compound; system; method; remark; result
(CH3)3CN_ad on the Si termination of tetragonal MoSi2(112) already bearing N adatoms at an areal density of 7.3 nm⁻²; surface cell area 1.24 nm²; r2SCAN+rVV10//rev-vdW-DF2; "the same calculation in rev-vdW-DF2 missed its lab check on clean surfaces; the surface itself rearranges; an adsorbed state may be short-lived; the layer has a lower arrangement that the search missed; may include a further rebuilding of the surface"; formation energy (gas-phase references: CH4, NH3, H2) 2.00 eV
CF2C(O)O adsorbed on F-precovered Ir(111) with 7.8 F atoms per nm²; surface cell area 1.03 nm²; rev-vdW-DF2; this method missed its lab check on clean surfaces; "ΔE_form (ref. H2O(g), CH4(g), HF(g), H2(g)) 4.14 eV; shift in adsorption energy vs. the clean surface (positive if weaker) 0.15 eV"
atomic O adsorbed on Ru(10-15) precovered with 1.2 dmpd per nm²; 1.69 nm² cell, dmpd: 2,4-dimethylpentadienyl; RPBE//rev-vdW-DF2; the same calculation in rev-vdW-DF2 missed its lab check on clean surfaces; formation energy relative to H2O(g) and H2(g) -0.50 eV
Al(N(CH3)2)F adsorbed on Al/Ru-terminated RuAl(110); -; rev-vdW-DF2; this method missed its lab check; energy of formation from Al(s), CH4(g), NH3(g), HF(g) and H2(g) -1.80 eV
interstitial H near the interfaces of Hf0.5Zr0.5O2 over SiO2 on Si(001); 0.7 Å into the amorphous SiO2 from interface 2, the first interface of SiO2 with Hf0.5Zr0.5O2, bonded to 1 O at charge +1, bonded to 1 Si at charge -1, Fermi level at the VBM of Si, against H2 molecules; DFT-r2SCAN; "one site in one model; not checked against measurements"; defect formation energy in charge state +1 -0.12 eV
boron on the silicon site near the Si4O5N2/silicon(001) interface; 1.5 Å into the amorphous Si4O5N2 from interface 2, at a site bonded to 1 N + 3 O, Fermi level at the VBM of Si, against α-rhombohedral B and Si; DFT-r2SCAN; "one site in one model; not checked against measurements"; defect formation energy in charge state -1 2.17 eV
Ti(CH3C(CH3)O) bound to the mixed Si–Ti termination of Ti5Si3(0001); -; r2SCAN+rVV10//rev-vdW-DF2; "the same calculation in rev-vdW-DF2 missed its lab check; run without spin, with rev-vdW-DF2's change with spin added"; E_form using solid Ti and CH4, H2O and H2 gases as references 0.27 eV
Ga-vacancy defect near the interface of a pseudomorphically strained Al0.25Ga0.75N epilayer on GaN(0001); 4.2 Å into the Al0.25Ga0.75N from interface 1, the Ga face, (0001), of GaN against Al0.25Ga0.75N, at a site bonded to 4 N, Fermi level at the VBM of GaN, against α-Ga; DFT-r2SCAN; "one site in one model; the defect moves or rebonds away from this site; not converged with the cell's size; not checked against measurements"; "defect formation energy in charge state +4 7.71 eV; defect formation energy in charge state +3 7.28 eV"
adsorbed Zn(C2H5)2Cl on W(110); -; rev-vdW-DF2; "this method missed its lab check; a bond is so stretched that an adsorbate may be little more than its pieces; some starts fell apart, so it may be short-lived"; E_form using solid Zn and CH4, HCl and H2 gases as references 1.62 eV
Zn replacing Al near the interface of an amorphous Al2O3 layer on amorphous InGaZnO4; 0.0 Å into the amorphous InGaZnO4 from interface 1, at a site bonded to 5 O, Fermi level at the VBM of amorphous InGaZnO4, against hcp Zn and fcc Al; HISS; "one site in one model; a hybrid's energy for a metal is a doubtful reference; not checked against measurements"; "defect formation energy in charge state +1 3.98 eV; defect formation energy in charge state 0 6.47 eV; defect formation energy in charge state -1 8.20 eV"
Al_Si defect near the interface of Si3N4 with the polar faces of Al0.25Ga0.75N; 2.6 Å into the amorphous Si3N4 from interface 1, the metal face, (0001), of Al0.25Ga0.75N against Si3N4, at a site bonded to 4 N, Fermi level at the VBM of Al0.25Ga0.75N, against fcc Al and Si; DFT-r2SCAN; "one site in one model; the defect moves or rebonds away from this site; not checked against measurements"; "defect formation energy in charge state 0 1.53 eV; defect formation energy in charge state -1 2.00 eV"
CH3-precovered (8.6 nm⁻²), Al-terminated Al3Ti(110) with adsorbed Al(CH3)2; surface cell area 1.4 nm²; rev-vdW-DF2; "this method missed its lab check on clean surfaces; the layer rearranges into a lower form than its reference; an adsorbed state may be short-lived; the layer is metastable"; "formation energy relative to Al(s), CH4(g) and H2(g) 3.12 eV; shift in adsorption energy vs. the clean surface (positive if weaker) 2.66 eV"